Simulation summary

- lutetium indium oxide (Lu$_{2}$In$_{4}$O$_{9}$) (P6$_{3}$cm, No. 185): r²SCAN volume 13.5 Å³ per atom